Calculated properties

formula; functional; log10 of the forward rate coefficient in s⁻¹ at 200 °C; log10 of the forward rate coefficient in s⁻¹ at 300 °C; log10 of the forward rate coefficient in s⁻¹ at 400 °C; log10 of the backward rate constant in site⁻¹ s⁻¹ at 300 °C and unit coverages
CCHCHCHCC(a) → CCHCHCHC(a) + C(a) on the rhodium (100) surface; harmonic transition-state theory on RPBE//rev-vdW-DF2; 2.3; 4.2; 5.5; 0.8
CHCHCHCHCCH₂C(a) → CHCCHCHCCH₂C(a) + H(a) on the Ir(100) facet; harmonic transition-state theory on RPBE//rev-vdW-DF2; 12.1; 12.2; 12.3; 5.8